{"compound": "CrB-type ZrAl", "space_group": "Cmcm", "method": "r2SCAN", "formation energy [eV/atom]": -0.52, "experimental value": "formation enthalpy = -85 kJ/mol"}
{"compound": "CaVP2O7", "space_group": "P-1", "method": "r²SCAN+U", "formation energy [eV/atom]": -2.79}
{"compound": "Rb4GaBr7", "space_group": "C2", "method": "r²SCAN+rVV10", "formation energy [eV/atom]": -1.61}
{"compound": "Ca2La3Sn4", "space_group": "P21/c", "method": "r2SCAN", "formation energy [eV/atom]": -0.81}